CrTi2ZrN4 (space group P4/mmm), Sn substituting for Zr, 1 in 4 / GGA-PBEsol / D(E) averaged from about 0.4 eV below to about 0.4 eV above EF 0.408 states/eV per atom / spin polarisation of the electronic states near the Fermi level 3.08 % / highest spin moment of any atom 2.240 μB
orthorhombic MnFe₃Ni₈ (space group F222), neutral vacancy on the Fe sublattice (next to 2 Mn and 10 Ni), 36-atom simulation cell / BEEF-vdW / D(E) averaged from about 0.4 eV below to about 0.4 eV above EF 0.990 states/eV per atom / spin polarisation of the electronic states near the Fermi level -44.74 % / net μ_spin per cell 45.88 μB / highest spin moment of any atom 3.246 μB
rhombohedral VTiCN (space group R3m) / optPBE-vdW / D(E) averaged from about 0.4 eV below to about 0.4 eV above EF 0.527 states/eV per atom
1T-VSe₂ / r2SCAN+D3(BJ) / D(E) averaged from about 0.4 eV below to about 0.4 eV above EF 0.589 states/eV per atom / spin polarisation of the electronic states near the Fermi level 79.22 % / highest spin moment of any atom 1.370 μB
Hf5Ga (space group Cmmm), Li substituting for Ga, 1 in 6 / GGA-PBEsol / D(E) averaged from about 0.4 eV below to about 0.4 eV above EF 1.007 states/eV per atom
hexagonal Ba₅Bi₃ (space group P6₃/mcm), Ba-site La (14-fold site), substituted fraction x = 1/20 / HSE / D(E) averaged from about 0.4 eV below to about 0.4 eV above EF 0.418 states/eV per atom
tetragonal Ir₂NiO₆ (space group P4₂/mnm) / r²SCAN / D(E) averaged from about 0.4 eV below to about 0.4 eV above EF 0.506 states/eV per atom / spin polarisation of the electronic states near the Fermi level 22.57 % / highest spin moment of any atom 1.434 μB
hexagonal NbSe (space group P6̄m2) / r²SCAN / D(E) averaged from about 0.4 eV below to about 0.4 eV above EF 0.646 states/eV per atom / Voigt–Reuss–Hill shear modulus 86.79 GPa / E_VRH 220.2 GPa / elastic constant C11 238.7 GPa / elastic constant C12 95.32 GPa / elastic constant C13 114.5 GPa